DFT results

Crystal	Space group	Functional	Mean ε2 over 800–2500 nm (interband only, no Drude term)
Ti2WRu	P4/mmm, #123	DFT (r2SCAN)	28
TaPd3Au	C2/m, #12	DFT (r2SCAN)	36
Y2Rh5Ge2Bi	P4/mbm, #127	DFT (r2SCAN)	29
MnFeRh4Ga2	P4/mmm, #123	DFT (r2SCAN)	22